{"formula": "gaseous Zn2Cl4 in the saturated vapor over solid ZnCl2", "case": "framework structure, space group P21/c, 12 formula units per primitive cell", "xc": "r2SCAN-D4//rev-vdW-DF2", "remark": "the same calculation in rev-vdW-DF2 missed its lab check on differences between like compounds; melting and decomposition are ignored", "mole fraction (at the temperature where the vapor pressure is 1 Torr)": 0.019}